Nb-Ni compound Nb4Ni3 (P6/mmm) by r2SCAN+rVV10 => average DOS within approximately ±0.2 eV of the Fermi level 0.955 states/eV per atom
CrRu2Ir6 (C2/m), +1.6% biaxial strain in the (001) plane by r2SCAN meta-GGA => average DOS within approximately ±0.2 eV of the Fermi level 0.895 states/eV per atom, strain energy 15.09 meV atom⁻¹, average in-plane normal stress (+ tensile, − compressive) 10.40 GPa
Sc2TaCo (Imm2), +2% biaxial strain in the (010) plane by DFT-LDA => average DOS within approximately ±0.2 eV of the Fermi level 1.045 states/eV per atom, ⟨v_F⟩ 2.364 10⁵ m/s
yttrium manganese palladium phosphide YMnPdP2 (I-4m2), on the lattice of YMnNiP2 by DFT-LDA => average DOS within approximately ±0.2 eV of the Fermi level 0.537 states/eV per atom
CaCuOTe (P4/nmm) by DFT-LDA (remark: doubtful) => average DOS within approximately ±0.2 eV of the Fermi level 0.749 states/eV per atom
iron boride FeB2 (P6/mmm), on the lattice of AlB2 by PBEsol+SOC => average DOS within approximately ±0.2 eV of the Fermi level 0.705 states/eV per atom, largest local spin magnetic moment μ_spin 2.537 μB, largest orbital moment magnitude on any atom 0.031 μB
rock-salt InAs (Fm-3m), at 1 GPa by MS1 => average DOS within approximately ±0.2 eV of the Fermi level 0.544 states/eV per atom, ⟨v_F⟩ 8.736 10⁵ m/s
Sc-Ni-Zn compound Sc3Ni2Zn (P4/mmm) by HSE06 hybrid DFT => average DOS within approximately ±0.2 eV of the Fermi level 0.364 states/eV per atom